First-principles data

We ran vdW-DF-C09 on orthorhombic CV2 (at 10 gigapascals) and found that its average DOS within approximately ±0.4 eV of the Fermi level is 0.625 states/eV per atom.

We ran r²SCAN on CuSn2Zn3O6 in P4mm (remark: doubtful: a missing or small moment may come from starting with too little spin, or none) and found that its average DOS within approximately ±0.4 eV of the Fermi level is 0.266 states/eV per atom.

We ran r²SCAN on Y7Ir2Te2 in Imm2 (+1.5% (010) biaxial strain, out-of-plane dimension fixed) and found that its average DOS within approximately ±0.4 eV of the Fermi level is 0.753 states/eV per atom, its strain-induced change in total energy is 5.684 meV/atom and its direction-averaged in-plane stress σip (positive for tension) is 2.226 GPa.

When In4SeS in R-3m (at 2 gigapascals) is calculated with AM05, the average DOS within approximately ±0.4 eV of the Fermi level is 0.346 states/eV per atom.

When IrGa4Al in I4/mcm (-1.2% biaxial strain parallel to (001)) is calculated with r2SCAN+rVV10 (remark: doubtful: the average over energy may be far from the value at the Fermi level itself, and can even change the other way), the average DOS within approximately ±0.4 eV of the Fermi level is 0.355 states/eV per atom.

We ran HSE12s on CoRuNi16 in C2/m (on the lattice of CoRuCu16) (remark: doubtful: the run may have ended in a false, metastable or unconverged electronic or spin state) and found that its average DOS within approximately ±0.4 eV of the Fermi level is 0.197 states/eV per atom, its spin polarization near EF is 4.22 % and its largest local spin magnetic moment μ_spin is 2.487 μ_B.

We ran rVV10 on Ga5B3N7As in P3m1 and found that its average DOS within approximately ±0.4 eV of the Fermi level is 0.110 states/eV per atom.

We ran HSE on In7Zn5 in Pmm2 (remark: doubtful) and found that its average DOS within approximately ±0.4 eV of the Fermi level is 0.352 states/eV per atom.

We ran r2SCAN+rVV10 on Ru6Ag6CuNi3 in Fmm2 and found that its average DOS within approximately ±0.4 eV of the Fermi level is 0.964 states/eV per atom.

When VMoB3 in Amm2 (Amm2 atomic arrangement with 56% mixed pairs) is calculated with HSE, the average DOS within approximately ±0.4 eV of the Fermi level is 0.289 states/eV per atom.

When La3Pd4Cd4 in Immm is calculated with r2SCAN+D3(BJ)-ATM+SOC, the average DOS within approximately ±0.4 eV of the Fermi level is 0.555 states/eV per atom.

When TiTa2NiAl8 in Pmm2 is calculated with GGA-PBEsol, the average DOS within approximately ±0.4 eV of the Fermi level is 0.488 states/eV per atom.